Calculated properties

DFT (r2SCAN) gives the Ge_Si + Si_Ge antisite pair in ordered ZnGe0.5Si0.5P2 [I-4, #82] (charge: 0) an energy to exchange two nearby atoms of 0.02 eV.
DFT (r2SCAN) predicts that a (021)-oriented surface of Sc-Ni-Ga compound ScNiGa2 [Cmcm, #63] (Sc termination above Ga) has a surface energy of 1.62 J/m2.
DFT (r2SCAN) gives a (010)-oriented surface of titanium indium nitride (Ti3InN) [Cmmm, #65] (2 In termination above 2 Ti and, on the other side, 2 Ti termination above Ti) a mean surface energy of 1.77 J/m² and a mean tensile surface stress averaged over directions of 2.5 N/m.
DFT (r2SCAN) predicts that Zr3CoNiIrAl3(11-20) [P-6, #174] (2 Al termination above CoNiIr and, on the other side, Al termination above Zr) has a mean surface energy of 2.09 J/m² and a mean tensile surface stress averaged over directions of 1.8 N/m.
r²SCAN+rVV10 with HSE06 band edges gives As_{Se} in Sr2Ge2Se5 [P21/c, #14] (Wyckoff position 4e (0.1, 0.09, 0.94), at the chemical potential limit most favorable to the defect) (remark: further charges may be stable) a formation energy with Fermi level in mid gap of 0.93 eV.
r²SCAN+rVV10 gives a self-trapped hole in BaAgSb [P63/mmc] (remark: no self-trapped carrier was found) a trapping energy of 0.00 eV.
DFT (r2SCAN) predicts that a (001)-oriented surface of barium molybdenum nitride (Ba5Mo2N7) [P-1, #2] (MoN termination above BaN) has a tensile surface stress averaged over directions of -0.2 N/m.
DFT (r2SCAN) gives SrSi2O5(112) [Cmce, #64] (a half layer of O termination above SiO2) a surface energy of 0.63 J/m2.